Crystal  Case  Functional  Remark  Result
(2×1)-reconstructed silicon (100) surface with one bromine atom bonded to each dimer atom  one impact of a neutral 50 eV Ar atom, incident at 55° from the normal, on a line that passes 1.80 Å from Br 2.1 Å above the top and 1.84 Å from Br 2.1 Å above the top, slab at 0 K, at the moment of the greatest force on the projectile  r2SCAN molecular dynamics  one trajectory, not a mean  force felt by the impacting particle 39.8 eV/Å; internuclear distance between the projectile and the closest Si atom 1.52 Å; depth z of the projectile (z = 0 at the topmost host atom, z > 0 below) 1.27 Å; kinetic energy (KE) of the impinging particle 18.69 eV
graphite(0001)  one impact of a neutral 80 eV Ar atom, incident along the normal, aimed at a point 0.1 Å from the middle of the widest gap between the top atoms, on a line that passes 1.32 Å from C at the top and 1.36 Å from C at the top, slab at 0 K, at the moment of the greatest force on the projectile  r2SCAN molecular dynamics  one trajectory, not a mean  force felt by the impacting particle 39.2 eV/Å; internuclear distance between the projectile and the closest C atom 1.66 Å; depth z of the projectile (z = 0 at the topmost host atom, z > 0 below) -0.85 Å; kinetic energy (KE) of the impinging particle 47.82 eV